Computed values

| Compound | Space group | Theory | Bulk modulus [GPa] |
|---|---|---|---|
| Ba2ZrSnO6 | P4/mmm | DFT (PBEsol) | 158 |